First-principles data

crystal & case & theory & remark & E$_{b}$ (positive if bound) vs. interstitial F 4.1 Å into amorphous HfO$_{2}$, E$_{F}$ at the valence band maximum of amorphous InGaZn$_{4}$O$_{7}$ [eV] & E$_{b}$(F) referenced to F interstitial 4.1 Å inside a-HfO$_{2}$, bound > 0, E$_{F}$ = midgap of a-InGaZn$_{4}$O$_{7}$ [eV] & E$_{b}$ (positive if bound) vs. interstitial F 4.1 Å into amorphous HfO$_{2}$, E$_{F}$ at the conduction band minimum of amorphous InGaZn$_{4}$O$_{7}$ [eV] \\
\hline
an O vacancy with added F near the interface of amorphous HfO2 on amorphous InGaZn4O7 & 0.1 Å into the amorphous InGaZn4O7 from interface 2 & HSE & one site in one model; a lower structure may be missing; not checked against measurements & -1.87 & 0.61 & 1.20 \\